Calculated properties

The reaction O-H* + MoCl5 → O-MoCl4* + HCl at a full inhibitor layer of pivalic acid (bound by tBuCOOH + OH* → C5H9O2* + H2O; 2.8 per nm²) on non-crystalline SiO2 with 4.1 surface OH groups per square nanometer (1.45 nm² cell, gas at 10 Pa) was studied in transition-state theory on r2SCAN+rVV10 (remark: not checked against measurements; one patch of a glass that a learned potential made; the slab has a lower form; with estimated vibrations), where its log10 of the prefactor of the reaction from the adsorbed state in s⁻¹ (400 °C) equals 13.2 and its log10 of the rate constant of the reaction from the adsorbed state in s⁻¹ (400 °C) equals -0.9.
Within transition-state theory on r2SCAN+rVV10, the reaction Hf(OtBu)4 → Hf(OtBu)3* + OtBu* (Hf(OtBu)4 = tetrakis(tert-butoxo)hafnium) at a full inhibitor layer of trimethoxy(propyl)silane (bound by Si(nPr)(OMe)3 → SiC6H15O3* + ½ H2; 1.9 per nm²) on clean (0001) facet of Ru (1.57 nm² cell, gas at 10 Pa) (remark: not checked against measurements; from a constrained structure, not a true saddle; the inhibitors move aside, over an unknown barrier; with estimated vibrations) is found to have a log10 of the prefactor of the reaction from the adsorbed state in s⁻¹ (250 °C) of 11.8 and a log10 of the rate constant of the reaction from the adsorbed state in s⁻¹ (250 °C) of -21.6.